Simulation summary

Formula & Space group & Method & Longitudinal wave velocity of the polycrystalline aggregate [km/s] & Transverse acoustic velocity v$_T$ in polycrystalline form [km/s] & Debye temperature (elastic) [K] \\
\hline
Cs$_2$AgLaCl$_6$ & #225 & PET-MAD-S 1.6 (machine-learned potential) & 3.138 & 1.555 & 161.9 \\